Calculated properties

Task: estimate the ωB97M-V//ωB97X-D3(BJ) result for the bimolecular gas-phase insertion step SiF2 + Zn(CH3)2 → Zn(SiF2CH3)(CH3).
Answer: Eckart tunnelling factor κ at 100 °C for the highest TS 1, Eckart tunnelling factor κ at 200 °C for the highest TS 1, Eckart tunnelling factor κ at 300 °C for the highest TS 1 and Eckart tunnelling factor κ at 400 °C for the highest TS 1

Task: estimate the ωB97M-V//ωB97X-D3(BJ) result for the gas-phase silylation Nb(CH3)3Cl2 + SiH4 → Nb(SiH3)(CH3)3Cl + HCl.
Answer: Eckart tunnelling factor κ at 100 °C for the highest TS 1, Eckart tunnelling factor κ at 200 °C for the highest TS 1, Eckart tunnelling factor κ at 300 °C for the highest TS 1 and Eckart tunnelling factor κ at 400 °C for the highest TS 1

Q: What does ωB97M-V//ωB97X-D3(BJ) give for the gas-phase reaction Hf(CH3O)(MeCp)2(CH3) + C6H5OH → Hf(OC6H5)(CH3O)(MeCp)(CH3) + MeCpH (second reactant: a molecular model of a phenolic hydroxyl; surface modeled: an oxidised carbon mask, or a resist; MeCpH: 1-methylcyclopentadiene)?
A: The Eckart tunnelling factor κ at 100 °C for the highest TS is 2.9, the Eckart tunnelling factor κ at 200 °C for the highest TS is 1.9, the Eckart tunnelling factor κ at 300 °C for the highest TS is 1.5 and the Eckart tunnelling factor κ at 400 °C for the highest TS is 1.4.

Task: estimate the ωB97M-V//ωB97X-D3(BJ) result for the homogeneous gas reaction in which RhCl3 and Al(C2H5)3 swap ligands to yield Rh(C2H5)Cl2 and Al(C2H5)2Cl.
Answer: Eckart tunnelling factor κ at 100 °C for the highest TS 1, Eckart tunnelling factor κ at 200 °C for the highest TS 1, Eckart tunnelling factor κ at 300 °C for the highest TS 1 and Eckart tunnelling factor κ at 400 °C for the highest TS 1

Q: What does ωB97M-V//ωB97X-D3(BJ) give for the gas-phase abstraction AlF3 + H → AlF2 + HF?
A: The Eckart tunnelling factor κ at 100 °C for the highest TS is 1, the Eckart tunnelling factor κ at 200 °C for the highest TS is 1, the Eckart tunnelling factor κ at 300 °C for the highest TS is 1 and the Eckart tunnelling factor κ at 400 °C for the highest TS is 1.

Task: estimate the ωB97M-V//ωB97X-D3(BJ) result for the WOCl3 + HCl abstraction channel of the gas-phase H + WOCl4 reaction.
Answer: Eckart tunnelling factor κ at 100 °C for the highest TS 1.3, Eckart tunnelling factor κ at 200 °C for the highest TS 1.2, Eckart tunnelling factor κ at 300 °C for the highest TS 1.1 and Eckart tunnelling factor κ at 400 °C for the highest TS 1.1

Task: estimate the ωB97M-V//ωB97X-D3(BJ) result for the gas-phase reaction Ru(C2H5)Cp(CO)2 + Si(NH2)4 → Ru(NHSi(NH2)3)(C2H5)(CO)2 + CpH (second reactant: a molecular model of an amino group; surface modeled: silicon nitride) (remark: another of the model's groups binds in the highest saddle, which may lie too low).
Answer: Eckart tunnelling factor κ at 100 °C for the highest TS 1, Eckart tunnelling factor κ at 200 °C for the highest TS 1, Eckart tunnelling factor κ at 300 °C for the highest TS 1 and Eckart tunnelling factor κ at 400 °C for the highest TS 1

Task: estimate the ωB97M-V//ωB97X-D3(BJ) result for the Al(CH2)(CH3)Cl + H2O abstraction channel of the gas-phase Al(CH3)2Cl + OH reaction.
Answer: Eckart tunnelling factor κ at 100 °C for the highest TS 1, Eckart tunnelling factor κ at 200 °C for the highest TS 1, Eckart tunnelling factor κ at 300 °C for the highest TS 1 and Eckart tunnelling factor κ at 400 °C for the highest TS 1

Task: estimate the ωB97M-V//ωB97X-D3(BJ) result for the gas-phase abstraction TiCpCl3 + SiH3 → TiCpCl2 + SiH3Cl.
Answer: Eckart tunnelling factor κ at 100 °C for the highest TS 1, Eckart tunnelling factor κ at 200 °C for the highest TS 1, Eckart tunnelling factor κ at 300 °C for the highest TS 1 and Eckart tunnelling factor κ at 400 °C for the highest TS 1

Q: What does ωB97M-V//ωB97X-D3(BJ) give for the gas-phase protolysis Ru(C2H5)Cp(CO)2 + HCOOH → Ru(HCOO)Cp(CO)2 + C2H6?
A: The Eckart tunnelling factor κ at 100 °C for the highest TS is 1.8, the Eckart tunnelling factor κ at 200 °C for the highest TS is 1.4, the Eckart tunnelling factor κ at 300 °C for the highest TS is 1.3 and the Eckart tunnelling factor κ at 400 °C for the highest TS is 1.2.

Task: estimate the ωB97M-V//ωB97X-D3(BJ) result for the MoBr3 + SiH3Br abstraction channel of the gas-phase MoBr4 + SiH3 reaction.
Answer: Eckart tunnelling factor κ at 100 °C for the highest TS 1, Eckart tunnelling factor κ at 200 °C for the highest TS 1, Eckart tunnelling factor κ at 300 °C for the highest TS 1 and Eckart tunnelling factor κ at 400 °C for the highest TS 1

Task: estimate the ωB97M-V//ωB97X-D3(BJ) result for the homogeneous gas-phase silylation step SnCl4 + SiH2Cl2 → Sn(SiHCl2)Cl3 + HCl.
Answer: Eckart tunnelling factor κ at 100 °C for the highest TS 4, Eckart tunnelling factor κ at 200 °C for the highest TS 2.2, Eckart tunnelling factor κ at 300 °C for the highest TS 1.7 and Eckart tunnelling factor κ at 400 °C for the highest TS 1.4

Q: What does ωB97M-V//ωB97X-D3(BJ) give for the gas-phase reaction SiCl3(CH2CH2CH3) + Si(OH)3(Si(OH)3) → Si(OH)3(SiCl2(CH2CH2CH3)) + SiCl(OH)3 (second reactant: a molecular model of an oxygen vacancy, which is an Si-Si bond; surface modeled: silica) (remark: another of the model's groups binds in the highest saddle, which may lie too low)?
A: The Eckart tunnelling factor κ at 100 °C for the highest TS is 1, the Eckart tunnelling factor κ at 200 °C for the highest TS is 1, the Eckart tunnelling factor κ at 300 °C for the highest TS is 1 and the Eckart tunnelling factor κ at 400 °C for the highest TS is 1.

Q: What does ωB97M-V//ωB97X-D3(BJ) give for the gas-phase reaction HfCp2Cl2 + HOSiH2OSiH2OH → Hf(OSiH2OSiH2OH)Cp2Cl + HCl (path: proton relay through the neighboring OH; second reactant: a molecular model of a pair of neighbouring silanols; surface modeled: silica)?
A: The Eckart tunnelling factor κ at 100 °C for the highest TS is 1.2, the Eckart tunnelling factor κ at 200 °C for the highest TS is 1.1, the Eckart tunnelling factor κ at 300 °C for the highest TS is 1.1 and the Eckart tunnelling factor κ at 400 °C for the highest TS is 1.1.

Task: estimate the ωB97M-V//ωB97X-D3(BJ) result for the gas-phase reaction SiCl(CH3)3 + Si(OH)(NH2)3 → Si(CH3)3(OSi(NH2)3) + HCl (second reactant: a molecular model of a silanol on nitride; surface modeled: silicon nitride).
Answer: Eckart tunnelling factor κ at 100 °C for the highest TS 1, Eckart tunnelling factor κ at 200 °C for the highest TS 1, Eckart tunnelling factor κ at 300 °C for the highest TS 1 and Eckart tunnelling factor κ at 400 °C for the highest TS 1

Q: What does ωB97M-V//ωB97X-D3(BJ) give for the gas-phase addition reaction of MoOCl3 with H2 giving MoH(OH)Cl3?
A: The Eckart tunnelling factor κ at 100 °C for the highest TS is 6.4, the Eckart tunnelling factor κ at 200 °C for the highest TS is 2.7, the Eckart tunnelling factor κ at 300 °C for the highest TS is 1.9 and the Eckart tunnelling factor κ at 400 °C for the highest TS is 1.6.

Q: What does ωB97M-V//ωB97X-D3(BJ) give for the gas-phase addition reaction of MoO2F2 with SiH4 giving MoH(O)(SiH3O)F2?
A: The Eckart tunnelling factor κ at 100 °C for the highest TS is 1.1, the Eckart tunnelling factor κ at 200 °C for the highest TS is 1.1, the Eckart tunnelling factor κ at 300 °C for the highest TS is 1 and the Eckart tunnelling factor κ at 400 °C for the highest TS is 1.

Q: What does ωB97M-V//ωB97X-D3(BJ) give for the gas-phase reaction WF6 + Si(OH)(NH2)3 → W(OSi(NH2)3)F5 + HF (second reactant: a molecular model of a silanol on nitride; surface modeled: silicon nitride)?
A: The Eckart tunnelling factor κ at 100 °C for the highest TS is 1.1, the Eckart tunnelling factor κ at 200 °C for the highest TS is 1.1, the Eckart tunnelling factor κ at 300 °C for the highest TS is 1 and the Eckart tunnelling factor κ at 400 °C for the highest TS is 1.

Task: estimate the ωB97M-V//ωB97X-D3(BJ) result for the homogeneous gas reaction in which WCl6 and AlH3 swap ligands to yield WHCl5 and AlH2Cl.
Answer: Eckart tunnelling factor κ at 100 °C for the highest TS 1, Eckart tunnelling factor κ at 200 °C for the highest TS 1, Eckart tunnelling factor κ at 300 °C for the highest TS 1 and Eckart tunnelling factor κ at 400 °C for the highest TS 1

Task: estimate the ωB97M-V//ωB97X-D3(BJ) result for the gas-phase reaction Al(CH3CH(CH3)O)(CH3)2 + Si(OH)(OSiH3)3 → Al(OSi(OSiH3)3)(CH3CH(CH3)O)(CH3) + CH4 (second reactant: a molecular model of a lone silanol; surface modeled: silica).
Answer: Eckart tunnelling factor κ at 100 °C for the highest TS 1, Eckart tunnelling factor κ at 200 °C for the highest TS 1, Eckart tunnelling factor κ at 300 °C for the highest TS 1 and Eckart tunnelling factor κ at 400 °C for the highest TS 1

Q: What does ωB97M-V//ωB97X-D3(BJ) give for the gas-phase reaction HfCl4 + Si(OCH3)(OSiH3)3 → Hf(OSi(OSiH3)3)Cl3 + CH3Cl (second reactant: a molecular model of a methoxy group; surface modeled: silica) (remark: another of the model's groups binds in the highest saddle, which may lie too low)?
A: The Eckart tunnelling factor κ at 100 °C for the highest TS is 1.2, the Eckart tunnelling factor κ at 200 °C for the highest TS is 1.1, the Eckart tunnelling factor κ at 300 °C for the highest TS is 1.1 and the Eckart tunnelling factor κ at 400 °C for the highest TS is 1.1.

Task: estimate the ωB97M-V//ωB97X-D3(BJ) result for the gas-phase addition reaction of MoO2I2 with H2 giving Mo(OH)2I2.
Answer: κ_Eck at 100 °C for the highest TS along the path on the singlet PES 980, κ_Eck at 200 °C for the highest TS along the path on the singlet PES 15, κ_Eck at 300 °C for the highest TS along the path on the singlet PES 4.5 and κ_Eck at 400 °C for the highest TS along the path on the singlet PES 2.7

Task: estimate the ωB97M-V//ωB97X-D3(BJ) result for the gas-phase reaction Hf(CH3O)3Cp + Si(OH)2(OSiH3)2 → Hf(OSi(OH)(OSiH3)2)(CH3O)2Cp + CH3OH (second reactant: a molecular model of a geminal silanol; surface modeled: silica).
Answer: Eckart tunnelling factor κ at 100 °C for the highest TS 1, Eckart tunnelling factor κ at 200 °C for the highest TS 1, Eckart tunnelling factor κ at 300 °C for the highest TS 1 and Eckart tunnelling factor κ at 400 °C for the highest TS 1

Task: estimate the ωB97M-V//ωB97X-D3(BJ) result for the gas-phase silylation Cu(dmap)2 + SiH4 → Cu(SiH3)(dmap) + Hdmap (Hdmap: 1-dimethylamino-2-propanol, dmap: 1-dimethylamino-2-propoxide).
Answer: Eckart tunnelling factor κ at 100 °C for the highest TS 1, Eckart tunnelling factor κ at 200 °C for the highest TS 1, Eckart tunnelling factor κ at 300 °C for the highest TS 1 and Eckart tunnelling factor κ at 400 °C for the highest TS 1

Task: estimate the ωB97M-V//ωB97X-D3(BJ) result for the gas-phase abstraction Rh(acac)3 + H → Rh(CH3C(O)CHC(CH2)O)(acac)2 + H2 (acac: acetylacetonate).
Answer: Eckart tunnelling factor κ at 100 °C for the highest TS 4.6, Eckart tunnelling factor κ at 200 °C for the highest TS 2.5, Eckart tunnelling factor κ at 300 °C for the highest TS 1.9 and Eckart tunnelling factor κ at 400 °C for the highest TS 1.6

Task: estimate the ωB97M-V//ωB97X-D3(BJ) result for the gas-phase protolysis Pt(MeCp)(CH3)3 + HCl → Pt(CH3)3Cl + MeCpH (MeCpH: 1-methylcyclopentadiene).
Answer: Eckart tunnelling factor κ at 100 °C for the highest TS 1, Eckart tunnelling factor κ at 200 °C for the highest TS 1, Eckart tunnelling factor κ at 300 °C for the highest TS 1 and Eckart tunnelling factor κ at 400 °C for the highest TS 1

Q: What does ωB97M-V//ωB97X-D3(BJ) give for the gas-phase oxidative addition MoCp2 + SiH2Cl2 → MoH(SiHCl2)Cp2?
A: The Eckart tunneling correction factor at 100 °C for the highest transition state on the triplet path is 1, the Eckart tunneling correction factor at 200 °C for the highest transition state on the triplet path is 1, the Eckart tunneling correction factor at 300 °C for the highest transition state on the triplet path is 1 and the Eckart tunneling correction factor at 400 °C for the highest transition state on the triplet path is 1.

Q: What does ωB97M-V//ωB97X-D3(BJ) give for the gas-phase reaction CH3C(O)OH + Si(OCH3)(OSiH3)3 → Si(OH)(OSiH3)3 + CH3OC(CH3)O (second reactant: a molecular model of a methoxy group; surface modeled: silica)?
A: The Eckart tunnelling factor κ at 100 °C for the highest TS is 1.3, the Eckart tunnelling factor κ at 200 °C for the highest TS is 1.2, the Eckart tunnelling factor κ at 300 °C for the highest TS is 1.1 and the Eckart tunnelling factor κ at 400 °C for the highest TS is 1.1.

Q: What does ωB97M-V//ωB97X-D3(BJ) give for the gas-phase oxygen transfer VOCl3 + CO → VCl3 + CO2 (remark: spin-contaminated)?
A: The κ_Eck at 100 °C for the highest TS along the path on the singlet PES is 1.7, the κ_Eck at 200 °C for the highest TS along the path on the singlet PES is 1.4, the κ_Eck at 300 °C for the highest TS along the path on the singlet PES is 1.2 and the κ_Eck at 400 °C for the highest TS along the path on the singlet PES is 1.2.

Q: What does ωB97M-V//ωB97X-D3(BJ) give for the gas-phase reaction CH3CH2SH + cyclo[OSiH2OSiH2] → CH3CH2SSiH2OSiH2OH (second reactant: a molecular model of a siloxane ring of two Si; surface modeled: silica)?
A: The Eckart tunnelling factor κ at 100 °C for the highest TS is 1.8, the Eckart tunnelling factor κ at 200 °C for the highest TS is 1.4, the Eckart tunnelling factor κ at 300 °C for the highest TS is 1.3 and the Eckart tunnelling factor κ at 400 °C for the highest TS is 1.2.

Task: estimate the ωB97M-V//ωB97X-D3(BJ) result for the gas-phase formation of TiCl4 and CH4 from Ti(CH3)Cl3 and HCl by protonolysis.
Answer: Eckart tunnelling factor κ at 100 °C for the highest TS 1.3, Eckart tunnelling factor κ at 200 °C for the highest TS 1.2, Eckart tunnelling factor κ at 300 °C for the highest TS 1.1 and Eckart tunnelling factor κ at 400 °C for the highest TS 1.1

Q: What does ωB97M-V//ωB97X-D3(BJ) give for the gas-phase ligand exchange Pt(MeCp)(CH3)3 + SiH2Cl2 → PtH(MeCp)(CH3)2 + SiHCl2CH3?
A: The Eckart tunnelling factor κ at 100 °C for the highest TS is 1, the Eckart tunnelling factor κ at 200 °C for the highest TS is 1, the Eckart tunnelling factor κ at 300 °C for the highest TS is 1 and the Eckart tunnelling factor κ at 400 °C for the highest TS is 1.